Simulation summary

Q: What does DFT-r2SCAN give for ScCuAl₄ (space group Cmcm, no. 63)?
A: The Cu quadrupolar coupling magnitude is 10.6 MHz and the highest Cu NQR frequency is 5.30 MHz.

Q: What does DFT-r2SCAN give for Mg8RhGe2 (space group C2/m)?
A: The stiffness coefficient c46 is -6.4 GPa.

Q: What does DFT-r2SCAN give for Ag₄CuF₆ (space group P4/mnc, no. 128)?
A: The on-site magnetic moment m_Cu is 0.74 μB.

Task: estimate the DFT-r2SCAN result for MgAu₅Zn (space group P4/mmm, no. 123).
Answer: PDOS(EF) of gold 5d orbitals per eV per atom of Au 0.090 and PDOS(EF) of zinc 3d orbitals per eV per atom of Zn 0.006

Q: What does DFT-r2SCAN give for BaAu₂GaSi (space group P4/nmm, no. 129)?
A: The ε1 at 633 nm is -5.3 and the ε2 at 633 nm is 19.

Q: What does DFT-HSE06 give for K₂VAs₂ (space group Ibam, no. 72)?
A: The theoretical electronic band gap is 0.9 eV.

Task: estimate the r2SCAN+U+rVV10 result for CaCo₂Mn₄O₁₂ (space group C2, no. 5).
Answer: conduction-band effective mass 2° off the bc-plane normal 1.7 m₀, me* along b 1.9 m₀ and electron effective mass me* at 2° from c 4.1 m₀

Q: What does DFT-r2SCAN give for La₂Pd₂GeAs (space group P-6m2, no. 187)?
A: The ratio of absorption cross-section to particle volume for a small sphere suspended in water at wavelengths of 400 to 700 nm is 17 μm²/μm³ and the ratio of absorption cross-section to particle volume for a small sphere suspended in water at wavelengths of 700 to 1350 nm is 6.8 μm²/μm³.

Q: What does DFT-r2SCAN give for Pd₃Pt₁₂Zn (space group P4/mmm, no. 123)?
A: The shear modulus μ is 66.9 GPa, the elastic modulus is 184 GPa, the ν is 0.38, the mass per unit volume is 18.8 g/cc, the bulk modulus is 246 GPa and the elastic anisotropy index Aᵁ is 0.45.

Q: What does DFT-r2SCAN give for Ti₄Co₇Sn₆ (space group R-3m, no. 166)?
A: The shear modulus μ is 60.1 GPa, the elastic modulus is 155 GPa, the ν is 0.29, the mass per unit volume is 8.04 g/cc, the bulk modulus is 120 GPa and the elastic anisotropy index Aᵁ is 0.15.

Task: estimate the DFT-r2SCAN result for Ba₇Pd₄Pt (space group Cm, no. 8).
Answer: shear modulus μ 10.5 GPa, elastic modulus 27.7 GPa, ν 0.32, mass per unit volume 5.97 g/cc, bulk modulus 25.9 GPa and elastic anisotropy index Aᵁ 0.84

Q: What does DFT-HSE06 give for Al(OH)3 (space group P212121)?
A: The theoretical smallest direct band-gap energy Eg,dir is 7.93 eV and the theoretical Eg^SOC is 7.90 eV.

Task: estimate the r2SCAN+U result for YBi₂FeO₆ (space group R3, no. 146).
Answer: bulk modulus 80 GPa

Q: What does DFT-r2SCAN give for Tl₂CdGeBr₆ (space group R3, no. 146)?
A: The r2SCAN band gap without spin-orbit coupling is 1.94 eV.

Task: estimate the DFT-r2SCAN result for ScZr₂Ga₂ (space group P4/mbm, no. 127).
Answer: bulk modulus 106 GPa

Task: estimate the DFT-r2SCAN result for MgNb₂Co₃Bi₃ (space group Cc, no. 9).
Answer: mean Bader effective charge QB of Mg 1.59 e, mean Bader effective charge QB of Nb 1.09 e, mean Bader effective charge QB of Co -0.80 e and mean Bader effective charge QB of Bi -0.46 e

Q: What does DFT-r2SCAN give for FeIr6Ga (space group P4/mmm)?
A: The ε1 at 633 nm is -15 and the ε2 at 633 nm is 45.

Task: estimate the DFT-r2SCAN result for MgPd₄Au (space group Cmmm, no. 65).
Answer: imaginary part of the interband dielectric function at 0.5 eV 79, imaginary part of the interband dielectric function at 0.75 eV 58, imaginary part of the interband dielectric function at 1 eV 37, imaginary part of the interband dielectric function at 1.25 eV 29, imaginary part of the interband dielectric function at 1.5 eV 24 and imaginary part of the interband dielectric function at 2 eV 17

Task: estimate the DFT-r2SCAN result for Hf3Zr3CoAl2 (space group P-62m).
Answer: ρλ product along the least favorable axis 23.4 ×10⁻¹⁶ Ω m² and transport spin polarisation 9 %

Q: What does DFT-HSE06 give for C₁₀H₈BrNO₂ (space group P-1, no. 2)?
A: The theoretical electronic band gap is 3.8 eV.

Q: What does DFT-HSE06 give for Sr₃P₂F (space group C2/c, no. 15)?
A: The theoretical electronic band gap is 2.1 eV.

Q: What does DFT-r2SCAN give for YCuGe₃ (space group P2/m, no. 10)?
A: The 4p orbital population per Ge atom (occupied states) is 2.9 and the germanium 4p band centre (filled states only, Fermi level at zero) is -3.84 eV.

Task: estimate the DFT-r2SCAN result for TiPtCuZn (space group F-43m).
Answer: PDOS(EF) of titanium 3d orbitals per eV per atom of Ti 1.75, PDOS(EF) of platinum 5d orbitals per eV per atom of Pt 0.23, PDOS(EF) of copper 3d orbitals per eV per atom of Cu 0.25 and PDOS(EF) of zinc 3d orbitals per eV per atom of Zn 0.011

Q: What does DFT-r2SCAN give for MgHf₂Pd₉ (space group P4/mmm, no. 123)?
A: The CIE 1976 lightness is 81, the CIE a* is -1, the b* is -4 and the chroma C* is 4.

Q: What does DFT-r2SCAN give for MgSnF₆ (space group Fm-3m, no. 225)?
A: The linear pressure coefficient of Eg is 75.7 meV/GPa, the theoretical derivative of the band gap with respect to ln V is -6.21 eV, the theoretical volume deformation potential of the minimum direct band gap is -6.21 eV and the bulk modulus is 82.1 GPa.

Q: What does DFT-r2SCAN give for the 193Ir Mössbauer resonance in AgMnIrO₆ (space group P-31c, no. 163)?
A: The chemical isomer shift of Ir relative to iridium metal is 0.89 mm/s.

Q: What does r2SCAN+U give for ZnNiP₂O₇ (space group P-1, no. 2)?
A: The stiffness coefficient c24 is 13.0 GPa, the stiffness coefficient c25 is -2.3 GPa, the stiffness coefficient c26 is 12.9 GPa, the stiffness coefficient c34 is 3.1 GPa, the stiffness coefficient c35 is -24.0 GPa and the stiffness coefficient c36 is 2.7 GPa.

Q: What does DFT-r2SCAN give for Pd₅Ge (space group C2/m, no. 12)?
A: The bulk modulus is 170 GPa.

Q: What does DFT-r2SCAN give for HoNiAl₂ (space group Cmcm, no. 63)?
A: The Al quadrupolar coupling magnitude is 7.66 MHz and the highest Al NQR frequency is 2.29 MHz.

Task: estimate the DFT-r2SCAN result for PaPuGa₆ (space group P-6m2, no. 187).
Answer: ωp 2.68 eV, root-mean-square Fermi velocity 3.14 ×10⁵ m/s, bulk resistivity × electron mean free path 25.0 ×10⁻¹⁶ Ω m², minimum plasma energy ħω_p 2.14 eV, maximum Drude plasma frequency 3.51 eV and resistivity scaling figure of merit ρλ for the best axis 16.9 ×10⁻¹⁶ Ω m²

Task: estimate the r2SCAN + spin-orbit coupling result for C₃₆H₂₈N₂NiO₂ (space group P-1, no. 2).
Answer: valence-band spin-splitting energy 0.00 meV, valence-band spin-splitting constant 0.00 eV Å, SOC-induced conduction-band spin splitting 0.00 meV and conduction band spin splitting parameter αc 0.00 eV Å

Q: What does r2SCAN+rVV10 give for OsSe₂Br₁₂ (space group C2/m, no. 12)?
A: The linear pressure coefficient of Eg is -28.0 meV/GPa, the theoretical derivative of the band gap with respect to ln V is 0.34 eV, the theoretical volume deformation potential of the minimum direct band gap is 0.44 eV, the slope of ln(magnetic moment) vs. ln(volume) is 0.18 and the bulk modulus is 12.3 GPa.